scission of surface-bound OCCHCO into surface-bound CHCO and CO on Rh(100); rev-vdW-DF2 (remark: this method missed its lab check); E_a from the adsorbed reactant: 0.23 eV